Simulation summary

CF2 adsorbed on bare diamond(100), with symmetric dimers (2×1), coverage 0.99 per nm², intact
functional: rev-vdW-DF2//r2SCAN+rVV10
remark: the same calculation in r2SCAN+rVV10 missed its lab check
electronic adsorption energy ΔE_ads, exothermic negative: -3.47 eV

Si(100)-(2×1), with one Cl on each dimer atom, etch step Cl2(g) → Cl (held as an anion, near the surface but with no covalent bond to it) + Cl (on the site's neighbour Si and the site's own Si), with the surface's Si-Si (the named bond) parted (the first reaction of Cl2 near the Si-Si back bond of (*Ge)(*Si)SiCl2; once the site has reacted with 1 Cl2; Ge in place of one of the site's Si neighbours), 1.18 nm² cell
functional: rev-vdW-DF2//r2SCAN+rVV10
remark: not checked against measurements; includes the strain of a crowded layer
binding energy of the reactant to the surface (negative if bound): -0.22 eV
E(product) − E(separated reactants): 0.22 eV

amorphous Ga-Zn oxide (Ga:Zn = 2:1), Ga atom (bonded to 4 O; 3.55 Å from the defect) at an O vacancy holding one H (charge +1; as H on metal; the missing O was bonded to 2 Ga and 1 Zn; nearest metals Ga at 1.7 Å, Zn at 2.0 Å, Ga at 2.5 Å, Zn at 2.9 Å and Ga at 3.1 Å)
functional: r2SCAN
remark: such values missed their lab check; a learned potential made the glass; includes a lasting rearrangement of the glass
⁷¹Ga C_Q: 10.9 MHz
asymmetry parameter of the nuclear quadrupole interaction: 0.29

Sc on Hf's site near the interface of amorphous HfO2 on amorphous InGaZn4O7, 0.7 Å into the amorphous HfO2 from interface 1, at a site bonded to 5 O, Fermi level at the VBM of amorphous InGaZn4O7, against hcp Sc and hcp Hf
functional: r2SCAN
remark: one site in one model; not checked against measurements
E^f (q = +1): 1.41 eV
E^f (q = 0): 1.90 eV
E^f (q = -1): 2.57 eV

Ti2CN (I41/amd), F trapped at a vacancy of Ti, F next to 5 Ti and 1 C, host C displaced off the lattice sites
functional: r2SCAN
remark: not checked against measurements; the lowest interstitial has a host atom off its site, which may take a high barrier to reach; in the undisturbed crystal it would dissolve less, bind to vacancies much more strongly and perhaps move faster
interstitial F–vacancy binding energy without zero-point correction (positive = attractive): 3.94 eV
binding energy Eb between the vacancy and the F interstitial (zero-point vibrations included, positive if binding is favourable): 3.95 eV

As vacancy close to the interface between Al₂O₃ and the As-terminated GaAs(001) surface, 0.7 Å from interface 1 toward the GaAs bulk, top As-terminated (001) GaAs/Al₂O₃ boundary, bonds to 2 Al + 2 Ga
functional: r2SCAN
remark: one site in one model; shallow levels aren't counted; includes a wider rearrangement of the stack; the defect moves or rebonds away from this site
stable charge state q at EF = EV (GaAs): 0.00 e
charge state with the lowest formation energy for EF at the CBM of GaAs: -1 e

β-Si3N4(0001) with 6.0 NH2 and 6.0 NH per nm², reaction N-H* + VOCl3 → N-VOCl2* + HCl (first ligand exchange), 1.50 nm² cell
functional: r2SCAN+rVV10
remark: not checked against measurements
binding energy before reaction (negative if bound): -1.04 eV
reaction energy after desorption of the gaseous product, relative to the separated reactants: -0.38 eV
product-complex energy relative to the separated reactants (products adsorbed, not yet desorbed): -0.92 eV
energy of desorption of the gaseous product: 0.54 eV

zinc-blende GaAs (F4̄3m, #216), Irᵢ defect, charge +2, spin 1/2, about Cs symmetry, nucleus: Ga with 1 Ir at 2.43 Å, 3 As at 2.66 to 2.74 Å and 3 Ga at 2.67 to 2.70 Å, part of the defect, 2.43 Å from the atom with the most spin
functional: DD-PBE0 on HSE06 geometries
remark: the isotropic part lacks core polarization
isotropic hyperfine parameter a(⁶⁹Ga): -35.7 MHz
Ga-69 dipolar hyperfine constant A_dip (A∥ = A_iso + 2A_dip): 1.91 MHz

diamond (Fd-3m) with Sb_C defects at a concentration of 5.5×10²¹ cm⁻³ (site fraction 3.12%), neutral dopants in a periodic supercell, undoped r2SCAN lattice parameters, without SOC
functional: r2SCAN
remark: not checked against measurements
valence band edge shift due to doping (lowest split component): -2.005 eV
SW of the lowest VBM sublevel: 11 %
dopant-induced energy shift of the second-lowest-lying state split from the valence-band edge: 0.254 eV
spectral weight (SW) of the second lowest of the levels split from the top of the valence band: 81 %

cation-codoped polar orthorhombic Hf₀.₅Zr₀.₅O₂ containing Si (3.12% of cation sites) and Ce (3.12% of cation sites), stress-free, one Hf₁₅Zr₁₅SiCeO₆₄ SQS, homogeneous ferroelectric reversal along the tetragonal-mediated path
functional: r2SCAN
remark: the same calculation in r2SCAN+rVV10 missed its lab check; the tetragonal structure is distorted; real films switch at far lower fields
intrinsic switching field from the maximum slope of the energy path, forward: 10.2 MV/cm
homogeneous-switching coercive field from the path's steepest slope, backward: 8.8 MV/cm

amorphous MgSiO3, one Ne atom, at one cell's bottleneck, in a ring of 3 Mg, 3 Si and 6 O atoms, centred 1.6 Å from the nearest atom of the undisturbed glass, closest contact Ne to Mg 2.13 Å
functional: rev-vdW-DF2 on r2SCAN+rVV10 geometries
remark: not checked against measurements; a learned potential made the glass
activation energy for permeation, from the gas phase to the top of the easiest path through the glass: 2.16 eV
percolation barrier for diffusion through the glass, measured from the deepest site: 2.10 eV

Mo₂C (Pbcn, #60), vacancy-mediated gold diffusion, on the Mo site, paired with a V_Mo, axes a < c < b
functional: r2SCAN
q_Bader(Au) at the transition state: -0.34 e
magnetic moment of Au at the transition state: 0 μB
relaxation volume at the saddle point: 0.2 Å^3
minimum Au-C distance at the transition state: 2.22 Å
minimum Au-Mo distance at the transition state: 2.86 Å

one additional N atom incorporated in an amorphous W₃₆Si₁₄N₅₀ matrix, single amorphous cell, rate-limiting saddle of the minimum-barrier percolation path, nearby W at 1.86, 1.99, 2.10 and 2.23 Å, without ZPE correction
functional: r2SCAN
remark: not checked against measurements; one hop may have a higher saddle; exchange with the host's own atoms wasn't searched, and may be easier; for H in metallic glasses such barriers are mostly above the measured ones; a learned potential made the glass
Ea,perm (per atom, vs. N₂ gas): 1.54 eV
Ea for diffusion: 3.00 eV

clean (110) surface of rutile-phase SnO₂ following HBr adsorption to a coverage of 0.8 molecules/nm², periodic surface cell, 1.29 nm² in area
functional: r2SCAN+rVV10
remark: sensitive to the slab's thickness
broken back-bond count per simulation cell: 0

SiH₃OCH₃* → CH₃O* + SiH₃* step on the Si-terminated ZrSi₂(021) slab (bulk axes ordered c < a < b)
functional: rev-vdW-DF2
remark: not checked against measurements
ΔE_rxn (species adsorbed separately): -1.23 eV

Sc-terminated ScSi(010) with one Si atom 2.1 Å below the surface replaced by Hf, c shortest, b longest axis, Hf relaxes away from the substitutional position
functional: rev-vdW-DF2
remark: this method missed its lab check on pure metals; a host atom moved far off its site; reference state: run without spin, though it may be magnetic
energy change on moving the impurity to this site from an equivalent site 5.4 Å below the surface: -0.56 eV

α-cristobalite SiO2(101) with 4.9 single silanols per nm², etch step (*NH)SiF2(CH3) + HF(g) → *NH2 + SiF3(CH3)(g) (HF breaking the last Si-N back bond), 1.63 nm² cell
functional: HSE06-D3(BJ)//r2SCAN+rVV10 with a ωB97M-V cluster correction
remark: not checked against measurements
binding energy of the reactant to the surface (negative if bound): -0.43 eV
relative energy of the separated products (separated reactants = 0): -0.48 eV
adsorbed product complex energy with respect to the isolated reactants: -0.99 eV
desorption energy E_des of the volatile product: 0.51 eV

rs-Al₀.₇₅Sc₀.₂₅N with 8.33 cation% Ca and 8.33 cation% Zr, zero stress, one Al₂₈Sc₁₂Zr₄Ca₄N₄₈ special quasirandom structure (SQS)
functional: r2SCAN+rVV10
CN_eff(Zr): 5.9
mean Zr bond length: 2.185 Å
CN_eff(N): 5.5
mean N bond length: 2.118 Å

a-In-Ga-O (cation ratio In:Ga = 3:1), O atom (neighbours Ga at 1.97 Å (which has 5 O), In at 2.24 Å (4 O), In at 2.24 Å (6 O), In at 2.28 Å (5 O); 2.61 Å from the defect) at an O vacancy (charge 0; the missing O was bonded to 3 In and 1 Ga; nearest metals In at 1.7 Å, In at 2.0 Å, Ga at 2.4 Å, In at 2.7 Å and In at 3.6 Å), spectrum broadened by 1 eV, photon energies calibrated using the experimental ZnO peak
functional: LAK with a full core hole on r2SCAN geometries
remark: such values missed their lab check; a learned potential made the glass
O K-edge absorption onset at a cross section of 0.25 Mb: 531.83 eV
E_centroid (O K-edge XAS, 528–548 eV): 538.34 eV
O K-edge XAS peak position (1st of 2 peaks): 533.5 eV
O K-edge absorption peak energy (2nd of 2 peaks): 538.4 eV

hydroxylated m-HfO₂(1̄11) surface with terminal OH, bridging OH and H₂O coverages of 2.3, 2.3 and 2.3 nm⁻², Hf atom (bonded to 4 Cl, and to 2 O of the surface) of intact adsorbed HfCl4, 0.76 nm⁻² coverage
functional: HSE06 ΔSCF on r2SCAN+rVV10 geometries
remark: its lab check passed, but had no case like this; a bond of the surface opens; less sure for a transition metal in a compound
Hf 4f7/2 binding energy shift relative to the substrate peak: 1.15 eV

gaseous Mo(SiH3O)(acac)2(OH), acac: acetylacetonate
functional: ωB97M-V//ωB97X-D3(BJ)
remark: the singlet is spin-contaminated, so the true gap may be twice this
singlet–triplet gap (ES − ET): 34.8 kJ/mol

tetragonal PbTiO₃ (P4mm, #99), N_O defect, Wyckoff position 2c, coordinated by 2 Ti at an average distance of 1.97 Å, most favourable growth conditions, Δμ_N = -1.03 eV and Δμ_O = -2.69 eV relative to the elemental phases
functional: r2SCAN with HSE06 band edges
remark: an unsure finite-size correction; not checked against measurements
formation energy at the VBM for charge state +5: 1.03 eV

clean Si(001)-2×1, strained by −3.0% in its plane, neutral Pb atom on Si's site, 2.22 nm² cell
functional: RPBE//r2SCAN+rVV10
remark: r2SCAN+rVV10 missed its lab check
ΔE(9→6), negative when favorable: -0.05 eV

HfSiO₄ (I4₁/amd, #141), Hᵢ–F_O complex, charge -1, spin 1/2, about C1 symmetry, nucleus: O with 1 Si at 1.65 Å and 2 Hf at 2.16 to 2.22 Å, 4.43 Å from the atom with the most spin
functional: r2SCAN on HSE06 geometries
remark: this charge is never the stable one; in a test radical the isotropic part was over 25% off the all-electron value
¹⁷O A_iso: -8.71 MHz
anisotropic ¹⁷O hyperfine coupling constant b (A∥ = a + 2b): -0.29 MHz